Simulation summary

Task: estimate the r²SCAN+rVV10 result for an unsupported 5-cation-layer (111) slab cleaved from ferroelectric o-HfO2 (Pca21) (P ∥ c, OH⁻(ads) on the P+ face and H⁺(ads) on the P− face, 2 of each per 45 Å² cell) (remark: not checked against measurements).
Answer: average bond length in cation layer 1 from the positive polar surface 2.112 angstrom, average bond length in cation layer 2 from the positive polar surface 2.139 angstrom, average bond length in cation layer 3 from the positive polar surface 2.137 angstrom, average bond length in cation layer 4 from the positive polar surface 2.137 angstrom and average bond length in cation layer 5 from the positive polar surface 2.112 angstrom